{"formula": "cubic LaTe(100) covered by hexagonal SrPd5(0001)", "xc": "r²SCAN+rVV10", "separation work [J/m²]": 2.81, "shortest film–substrate distance [angstrom]": 2.55, "Φ(SrPd5) − Φ(LaTe) [eV]": 2.27}
{"formula": "film of Y(0001) on VB(111)", "xc": "r²SCAN+rVV10", "ideal work of separation (W_sep) [J/m²]": 3.58, "work of adhesion W_ad (at most 2γ_metal) [J/m²]": 2.42, "wetting angle [deg]": 0, "interface spacing [angstrom]": 2.06}
{"formula": "film of Ni(111) on BeAl2O4(100)", "xc": "r²SCAN+rVV10", "remark": "this method failed a lab check: a work of adhesion's change between two substrates", "ideal work of separation (W_sep) [J/m²]": 1.83, "work of adhesion W_ad (at most 2γ_metal) [J/m²]": 1.83, "wetting angle [deg]": 105}
{"formula": "TaN(10-11) [P-62m] covered by tetragonal La2BiO2(103)", "xc": "r²SCAN+rVV10", "separation work [J/m²]": 1.76, "shortest film–substrate distance [angstrom]": 2.03, "Φ(La2BiO2) − Φ(TaN) [eV]": -0.58}
{"formula": "I4/mmm Pa(101) on P42/mnm IrO2(110)", "xc": "r²SCAN+rVV10", "separation work [J/m²]": 6.65, "shortest film–substrate distance [angstrom]": 2.21, "Φ(Pa) − Φ(IrO2) [eV]": -2.48}
{"formula": "film of Ni(111) on Al2SiO5(001)", "xc": "r²SCAN+rVV10", "remark": "this method failed a lab check: a work of adhesion's change between two substrates", "ideal work of separation (W_sep) [J/m²]": 1.05, "work of adhesion W_ad (at most 2γ_metal) [J/m²]": 1.05, "wetting angle [deg]": 125}
{"formula": "cubic BAs(110) covered by cubic CdS(110)", "xc": "r²SCAN+rVV10", "separation work [J/m²]": 0.85, "shortest film–substrate distance [angstrom]": 1.92, "interface dipole potential [eV]": -0.50}
{"formula": "hexagonal ZnO(0001)A covered by tetragonal Sn(100)", "xc": "r²SCAN+rVV10", "remark": "this method failed a lab check: work of separation", "separation work [J/m²]": 1.51}
{"formula": "tetragonal Mo3B2(100) covered by orthorhombic Nb3B4(001)", "xc": "r²SCAN+rVV10", "separation work [J/m²]": 5.82, "shortest film–substrate distance [angstrom]": 2.48, "Φ(Nb3B4) − Φ(Mo3B2) [eV]": 0.73}
{"formula": "orthorhombic TiGe2(111) covered by cubic ScPt(110)", "xc": "r²SCAN+rVV10", "separation work [J/m²]": 2.19, "shortest film–substrate distance [angstrom]": 2.51, "Φ(ScPt) − Φ(TiGe2) [eV]": -0.76}
{"formula": "orthorhombic Cu3Sn(001) covered by orthorhombic Cr3C2(001)", "xc": "r²SCAN+rVV10", "separation work [J/m²]": 2.99, "shortest film–substrate distance [angstrom]": 2.46, "Φ(Cr3C2) − Φ(Cu3Sn) [eV]": 0.11}
{"formula": "RuAl(110) on Y2O3(110) (bixbyite structure)", "xc": "r²SCAN+rVV10", "remark": "this method failed a lab check: a work of adhesion's change between two substrates", "ideal work of separation (W_sep) [J/m²]": 1.36, "work of adhesion W_ad (at most 2γ_metal) [J/m²]": 1.36, "wetting angle [deg]": 120}
{"formula": "tetragonal TmOI(001) covered by tetragonal Pt3Ge(112)", "xc": "r²SCAN+rVV10", "remark": "this method failed a lab check: work of separation", "separation work [J/m²]": 0.60}
{"formula": "P4132 Mo3Al2C(100) on I-42d MgGeAs2(110)", "xc": "r²SCAN+rVV10", "remark": "this method failed a lab check: work of separation", "separation work [J/m²]": 2.18}
{"formula": "film of Ta(110) on TeO2(100)", "xc": "r²SCAN+rVV10", "remark": "the interface didn't stay intact; this method failed its lab check", "ideal work of separation (W_sep) [J/m²]": 5.16, "work of adhesion W_ad (at most 2γ_metal) [J/m²]": 5.16, "wetting angle [deg]": 37}
{"formula": "film of Ag(001) on SrO(001)", "xc": "r²SCAN+rVV10", "remark": "this method failed a lab check: a work of adhesion's change between two substrates", "ideal work of separation (W_sep) [J/m²]": 0.72, "work of adhesion W_ad (at most 2γ_metal) [J/m²]": 0.72, "wetting angle [deg]": 117}